At the HISS level, a neutral Te vacancy (site 2 of 9) in a sheet of Bi3InSb2Te9 (30-atom cell) shows an electron affinity (EA) of 4.41 eV. According to HLE16, the (010) surface of cadmium mercury sulfide (CdHg2S3) in Cc, monoclinic (12.4 Å thin film) has an ionisation energy of 7.29 eV. At the HSE03 level, magnesium copper arsenide (MgCuAs) in P3m1, trigonal shows a theoretical bandgap of 0.00 eV. At the PET-OMat-S (machine-learned potential) level, the (101) surface of niobium telluride (Nb5Te4) in I4/m, tetragonal (10.3 Å thin film) shows a surface energy per unit area of 1.05 J/m^2. According to DFT (PBEsol), Zn substituting for Cu in Au2CuIn2Sn in P-4m2 (1 in 4) has a substitution energy E_sub of -0.75 eV. According to PET-OMat-S (machine-learned potential), LaY3Zn3Ga intermetallic in R3m, rhombohedral has a transverse sound velocity vt of the polycrystalline aggregate of 2.255 km/s and an elastic-constant Debye temperature TD of 259.3 K. At the r2SCAN meta-GGA level, YGaCu2O4 in Imm2 shows a me* of 0.64 m_0. At the DFT-LDA level, the (0001) surface of iron in R-3m, rhombohedral (19.3 Å thin film) (remark: doubtful: it includes the strain energy of another functional's geometry) shows a surface energy per unit area of 3.30 J/m^2. When Fe (Im-3m) is measured, the mean surface energy is 2.17 J/m². According to WC, the (100) surface of Zr2IrZn intermetallic in P2_1/m, monoclinic (10.1 Å thin film) has a theoretical bandgap of 0.00 eV. According to r2SCAN+D3(BJ)-ATM, Na incorporated on the Al sublattice in Pt2CuAl intermetallic in P4/mmm, tetragonal (1-in-8 replacement) has a substitution energy E_sub of 2.30 eV. At the DFT (PBEsol) level, Mo substituting for Mg in bridgmanite (MgSiO3) in Pnma (1 in 8) (remark: doubtful: the cell isn't fully relaxed) shows a total spin moment ms of the cell of 2 μB and a maximum site-projected spin moment of 1.220 μB. According to HSE12+SOC, the (101) surface of cadmium telluride in P4_2/mnm, tetragonal (11.9 Å thin film) has an ionisation energy of 5.78 eV. As measured, CdTe (F-43m) has an ionisation energy of 5.8 eV. According to HSE06 hybrid DFT, Rb substituting for K in KIBr6 in C2/m (1 in 4) has a substitution energy E_sub of -0.09 eV. According to HSE06 hybrid DFT, yttrium vanadium oxide (Y2V2O7) in C2/m, monoclinic has a theoretical bandgap of 1.10 eV. According to DFT (PBEsol), the (110) surface of half-Heusler TiIrAs in F-43m (6.2 Å film) has a surface energy per unit area of 1.98 J/m^2. At the r2SCAN meta-GGA level, the (001) surface of chromium tantalum carbide (Cr2Ta2C3) in C2/m, monoclinic (9.7 Å thin film) shows a magnetic moment of 0.61 μ_B/atom. At the rev-vdW-DF2 level, an atomically thin sheet of Hf2Sn3S9Se in Cm, monoclinic (2L) shows an ionisation energy of 6.40 eV. At the r2SCAN meta-GGA level, ruthenium trioxide in P6_322, hexagonal shows a lattice constant a of 4.722 Å and a lattice constant c of 4.340 Å. At the LAK level, a neutral Al monovacancy (site 1 of 3) in AgAl6 intermetallic in I4/mmm, tetragonal (35 atoms per supercell) (remark: doubtful) shows a DOS near EF (about ±0.4 eV) of 0.303 states/eV per atom. At the HSE06 hybrid DFT level, the (100) surface of ordered PbSnS1.5Te0.5 in P-1, triclinic (6.9 Å thin film) (remark: doubtful: the cells may differ in a second way, such as a distortion that only some of them made, so their differences needn't come from the stated change) shows an ionisation energy of 4.94 eV. At the PET-MAD-S 1.6 (machine-learned potential) level, a neutral Cu monovacancy in Ag7Cu2 intermetallic in C2/m, monoclinic (36-atom host supercell, Cu-rich regime) shows an E_f of 0.48 eV. According to vdW-DF-cx, cobalt nickel silicide (Co2Ni3Si10) in Immm, orthorhombic has a DOS near EF (about ±0.4 eV) of 0.174 states/eV per atom. According to r2SCAN meta-GGA, tantalum vanadium iron phosphide (TaV3Fe4P4) in Pm, monoclinic has an E_f of -0.71 eV atom⁻¹. According to DFT-LDA, a sheet of Pd5SnSe2 in I4/mmm (1 layer) has a vacuum work function of 5.01 eV.